argutite (germanium dioxide) was studied in DFT (r2SCAN), where its hole effective mass in the heaviest direction equals 1.88 m_0, its hole DOS mass equals 1.37 m_0, its splitting between the top two valence bands at the VBM equals 0.82 eV and its minimum energy spacing between the highest and second-highest valence bands near the band edge equals 0.72 eV.